Calculated properties

1. AlB2-type B2Ta (space group P6/mmm, No. 191), (11-20) face, slab thickness = 7.7 Å: PET-OMat-S (machine-learned potential) surface energy 2.5 J/m2
2. In4P3As (space group Cm), (010) surface, 6.3 Å film: DFT-r2SCAN surface energy 0.6 J/m2
3. B27 SiTi, (001) face, slab thickness = 10.0 Å: DFT-PBEsol (remark: doubtful: it includes the strain energy of another functional's geometry) surface energy 2.7 J/m2
4. tetragonal CuO2Sn (space group P4/nmm, No. 129), (100) face, slab thickness = 3.8 Å: SevenNet-l3i5 (machine-learned potential) surface energy 0.4 J/m2
5. orthorhombic LiO3Ta (space group Cmcm, No. 63), (010) face, slab thickness = 11.3 Å: PW91 (remark: doubtful: it includes the strain energy of another functional's geometry) surface energy 3.0 J/m2
6. layered CoLiO2, (11-20) face, slab thickness = 8.4 Å: DFT-PBE (remark: doubtful: it includes the strain energy of another functional's geometry) surface energy 2.1 J/m2
7. trigonal ordered Ga0.5Al0.5Sb (space group P3m1, No. 156), (11-20) face, slab thickness = 11.0 Å: BLYP+D3 surface energy 0.6 J/m2
8. B2 AlRu, (110) face, slab thickness = 10.5 Å: SevenNet-0 (machine-learned potential) surface energy 2.4 J/m2